DFT results

ferroelectric Pca2_1 Hf0.5Zr0.5O2(001) film sandwiched between Mo(110) electrodes under short-circuit conditions, 8 cation planes thick, ordered alloy, bcc Mo strained to fit the film, single domain, polarization counted from cubic fluorite, with Si in place of all the outermost cations at its top interface, polarized away from the top interface, at the interface that the polarization points toward | r2SCAN+rVV10 (remark: not checked against measurements; the film reconstructed here) | number of contacts per unit area between film O and electrode Mo atoms: 11.4 per nm² | smallest interatomic separation between film-side O and electrode-side Mo: 2.10 Å | average length of interfacial contacts between O atoms of the film and Mo atoms of the electrode: 2.17 Å | number of contacts per unit area between film Hf and electrode Mo atoms: 13.9 per nm² | smallest interatomic separation between film-side Hf and electrode-side Mo: 2.79 Å | average length of interfacial contacts between Hf atoms of the film and Mo atoms of the electrode: 3.27 Å